Computed values

aluminium nitride, defect pair of a missing nitrogen atom and sulfur on the nitrogen site, charge -2 | DFT-r2SCAN (remark: such values missed their lab check) | initial-state N 1s core-level binding-energy shift relative to the perfect crystal, averaged over 2 atoms 2.7 Å from the defect center -1.50 eV | initial-state N 1s core-level shift ΔEB with respect to the perfect crystal for the atom at 3.4 Å from the defect centre -0.99 eV | initial-state N 1s core-level shift ΔEB with respect to the perfect crystal for the atom at 4.0 Å from the defect centre -0.80 eV | initial-state N 1s core-level shift ΔEB with respect to the perfect crystal for the atom at 4.1 Å from the defect centre -1.06 eV | initial-state N 1s core-level shift ΔEB with respect to the perfect crystal for the atom at 4.2 Å from the defect centre -1.46 eV | initial-state N 1s core-level shift ΔEB with respect to the perfect crystal for the atom at 4.3 Å from the defect centre -1.39 eV